First-principles data

Crystal, Case, Method, Bader charge of K [e], Hirshfeld moment of K [μB], Net spin moment [μB], Shortest K-Se distance [Å], Shortest K-Mo distance [Å]
one potassium atom on free-standing monolayer 1H-MoSe2 with a vacancy of one molybdenum and three of its selenium neighbours (cut from the upper face), where it lands from above, r2SCAN+rVV10, 0.87, 0.01, 1, 3.41, 3.69